Simulation summary

Crystal & Case & Method & Remark & In segregation energy from the middle of the slab, negative values favourable [eV per In] \\
\hline
freestanding ZrO2 membrane with (-111) faces and 6 cation layers, derived from the monoclinic P21/c polymorph & clean surfaces, 2 In substituting for Zr and 1 O vacancy per 44 Å² cell, dopants in the subsurface (second) cation layer & r2SCAN+rVV10 & this method missed its lab check; includes a move of the O vacancy to the surface & -0.339 \\
free-standing wurtzite (P6_3mc) GaN(0001) slab with 7 cation layers & 2×2 periodicity with 3 × (OH⁻ on the positive-polarization face + H⁺ on the negative-polarization face), In_Ga doping of 1 per 35 Å² cell in the outermost cation layer at the negative-polarization face & r2SCAN+rVV10 & this method missed its lab check & 0.019 \\